Simulation summary

r2SCAN+rVV10 predicts that InNbF8 [Pbcn] has an atomic volume of 13.9 Å3/atom. DFT (r2SCAN) predicts that Y2PtO5 [P21/c, No. 14] has an atomic volume of 12.6 Å3/atom. DFT (r2SCAN) gives the (110) face of Al2O3 [Cmc21, No. 36] an E_surf of 1.19 J m⁻². Experimentally, Al2O3 (phase not stated) has a mean surface energy of 0.905 J/m² (polycrystal). DFT (r2SCAN) gives LiCuMnSe2 [P3m1, No. 156] a magnetization M of 0.00 μB per atom. DFT (r2SCAN) predicts that the (210) face of FeCo2B [Pnma, No. 62] has a vacuum work function of 4.36 eV. rev-vdW-DF2 gives NO2 [C2221, No. 20] a D_calc of 1.91 g/cc. When NO2 (solid, Im-3) is measured, the density is 1.979 g/cm³ (78 K). r2SCAN+rVV10 predicts that ThCu5Sb3 [Pm, No. 6] has an atomic volume of 19.1 Å3/atom. DFT (r2SCAN) gives Hf2Mo2N [P4/nmm] a D_calc of 12.37 g/cc, an energy above the convex hull of competing phases of 40 meV per atom, a cohesive energy Ec of 6.59 eV atom⁻¹ and a density of states at the Fermi level of 0.44 per eV per atom. r2SCAN+U gives Sr2BiFeO6 [C2/m] a modulus of rigidity (G) of 59 GPa and an E-modulus of 156 GPa. hybrid DFT (HSE06) gives LaCu2O4 [C2/c, No. 15] a formation energy of -1.68 eV atom⁻¹. DFT (r2SCAN) gives Ra2SiO4 [C2/c, No. 15] a mass of H₂O taken up from ice in the first step relative to the material's initial mass of 13.2 %. DFT (r2SCAN) gives CaAs2Se4 [Pc, No. 7] a D_calc of 4.38 g/cc, an energy above the convex hull of competing phases of 53 meV per atom and a cohesive energy Ec of 3.27 eV atom⁻¹. r2SCAN+rVV10 gives Y2GeS [I41/amd, No. 141] an atomic volume of 23.2 Å3/atom. r2SCAN+rVV10 gives Cu2Ga2TaSe5 [P-3m1, No. 164] a formation energy of -0.47 eV atom⁻¹. DFT (r2SCAN) predicts that the (130) face of Co3B [Cmcm, No. 63] has an E_surf of 2.48 J m⁻². r2SCAN+rVV10 predicts that the (1-11) face of Cs8O(N3)3(SeO4)F [P1, No. 1] (remark: perhaps lowered by a distortion) has an E_surf of 0.31 J m⁻². r2SCAN+rVV10 gives Mg3O2Se [P4/mmm, No. 123] a D_calc of 3.78 g/cc, an energy above the convex hull of competing phases of 59 meV per atom and a cohesive energy Ec of 4.76 eV atom⁻¹. r2SCAN+U predicts that columbite-type NiV2O6 has a spin polarisation of the current along its most favourable direction of 0.00 %, a largest altermagnetic splitting between spin-up and spin-down bands of 0.00 eV, an avg. altermagnetic splitting ΔE_avg of 0.000 eV and an energy of the lowest non-altermagnetic order relative to the lowest altermagnetic order of -0.2 meV per magnetic atom. DFT (r2SCAN) gives CaYCo2C2 [P-4m2] a magnetization M of 0.00 μB per atom. r2SCAN+rVV10 predicts that Sr2AgF7 [P-1, No. 2] has a magnetization M of 0.00 μB per atom. r2SCAN+rVV10 predicts that MnTiTe2 [Pc, No. 7] has an atomic volume of 26.5 Å3/atom. DFT (r2SCAN) gives Fe6Sn2C [P-3m1, No. 164] an atomic volume of 13.0 Å3/atom. r2SCAN+rVV10 gives GeSb2S7 [P1, No. 1] a formation energy of -0.24 eV atom⁻¹. r2SCAN+rVV10 predicts that CuGaP [Pmm2, No. 25] has a D_calc of 5.34 g/cc, an energy above the convex hull of competing phases of 28 meV per atom, a cohesive energy Ec of 3.89 eV atom⁻¹ and a density of states at the Fermi level of 0.12 per eV per atom. r2SCAN+U gives Mg11Mn7Fe2GaRhGe8O40 [R3m] a bulk modulus K of 176 GPa. r2SCAN+rVV10 predicts that GdIBr [P63mc] has a maximum local magnetic moment of 7.35 μB, a μ_0M_s of 0.00 T and an energy of the lowest non-ferromagnetic order relative to the ferromagnetic state of -1 meV per magnetic atom. r2SCAN+U predicts that FeF3 [P21/m, No. 11] has an energy lowering from the most stable collinear to a spiral spin structure of 3.1 meV per magnetic atom, a magnitude of the spin-spiral wave vector q of 177 ° per nm, a modulation period of the spiral spin structure of 20 angstrom and an angular deviation δθ from collinearity for the nearest twisted spin pair in the magnetic spiral of 70 °. DFT (r2SCAN) predicts that Cd2BeO3 [P-421m, No. 113] has a magnetization M of 0.00 μB per atom. r2SCAN+U gives IrV2O5 [Pm, No. 6] an atomic volume of 10.4 Å3/atom. r2SCAN+rVV10 predicts that WOSe [P312, No. 149] has an atomic volume of 16.1 Å3/atom. r2SCAN+rVV10 predicts that YRhSe3 [Pnma, No. 62] (spin-paired calculation) has a D_calc of 6.92 g/cc and a cohesive energy Ec of 4.98 eV atom⁻¹. r2SCAN+U predicts that GaTi3O6 [P-1] has a formation energy of -2.94 eV atom⁻¹.